| compound | space group | case | method | remark | result |
|---|---|---|---|---|---|
| monoclinic O2Zr | - | calcium–hafnium complex (Ca_Zr–Hf_Zr), charge -2, atom: Ca with 7 O at 2.21 to 2.41 Å, part of the defect | HSE06 ΔSCF on r²SCAN geometries | such values missed their lab check, which had only other elements | Ca 2p core-level shift with respect to Ca_Zr in the -2 charge state 0.02 eV |
| beta-Ga2O3 | - | calcium–lithium complex (Ca_Ga–Li_i), charge 0, on the Ga site with 6 O at 1.94 to 2.07 Å, atom: Ca with 6 O at 2.16 to 2.33 Å, part of the defect | HSE06 ΔSCF on r²SCAN geometries | such values missed their lab check, which had only other elements | Ca 2p core-level shift with respect to Ca_Ga in the -1 charge state 0.47 eV |
| rhombohedral AlLaO3 | R-3c, #167 | calcium–hafnium complex (Ca_La–Hf_Al), charge 0, atom: Ca with 12 O at 2.45 to 3.06 Å and 1 Al at 3.11 Å, part of the defect | HSE06 ΔSCF on r²SCAN geometries | such values missed their lab check, which had only other elements | Ca 2p core-level shift with respect to Ca_La in the -1 charge state 0.13 eV |
| wurtzite AlN | - | calcium–sulfur complex (Ca_Al–S_N), charge 0, atom: Ca with 4 N at 2.17 to 2.52 Å and 1 S at 2.47 Å, part of the defect | HSE06 ΔSCF on r²SCAN geometries | such values missed their lab check, which had only other elements | Ca 2p core-level shift with respect to Ca_Al in the -1 charge state 0.25 eV |